Simulation summary

At the r2SCAN level, ordered IrIn0.2Al0.8 in P4/mmm, #123 shows an electronic density of states near the Fermi level (within about 0.2 eV) of 0.227 states/eV per atom. At the r2SCAN level, Pd3Sn in Pmmn, #59 (constrained to the Ag3Sn lattice) shows an electronic density of states near the Fermi level (within about 0.2 eV) of 0.428 states/eV per atom. At the r2SCAN+rVV10+SOC level, SrInSn in P63mc (on the lattice of SrHgSn) shows an electronic density of states near the Fermi level (within about 0.2 eV) of 0.738 states/eV per atom. According to HSE06, Ta3Pd in Pm-3n, #223 has an electronic density of states near the Fermi level (within about 0.2 eV) of 0.772 states/eV per atom, a Voigt–Reuss–Hill shear modulus of 99.51 GPa, an isotropic Young's modulus in the Voigt–Reuss–Hill (VRH) scheme of 259.7 GPa, an elastic stiffness c11 of 437.7 GPa, an elastic stiffness c12 of 114.2 GPa and an elastic stiffness c44 of 71.11 GPa.